DFT results

a free-standing (112) film of 8 cation layers cut from tetragonal (P42/nmc) ZrO2, indexed on a 3.6 × 3.6 × 5.2 Å cell, at +1.5% biaxial strain, bare | LDA on r2SCAN+rVV10 geometries (remark: not checked against measurements) | E_bulk(parent crystal, same strain) − E_bulk(monoclinic P21/c, unstrained) 86.4 meV per cation